Calculated properties

DFT-r2SCAN gives the titanium–fluorine complex (Ti_Si–F_C) in 4H-SiC (polytype 4H, defect charge +3, positions: C (4-fold Si coordination, 1.88-1.90 Å) and Si (4-fold C coordination, 1.88-1.89 Å)) (remark: such values missed their lab check) an initial-state C 1s binding-energy shift from the perfect crystal (mean over 2 atoms 2.5 Å from the defect's centre) of 1.02 eV, an initial-state Si 2p binding-energy shift from the perfect crystal (one atom 2.5 Å from the defect's centre) of 2.17 eV, an initial-state C 1s binding-energy shift from the perfect crystal (one atom 2.6 Å from the defect's centre) of 0.99 eV, an initial-state Si 2p binding-energy shift from the perfect crystal (mean over 2 atoms 2.7 Å from the defect's centre) of 2.07 eV, an initial-state C 1s binding-energy shift from the perfect crystal (one atom 3.0 Å from the defect's centre) of 1.76 eV and an initial-state C 1s binding-energy shift from the perfect crystal (one atom 3.1 Å from the defect's centre, the lower in value of 2 sorts there) of 1.36 eV.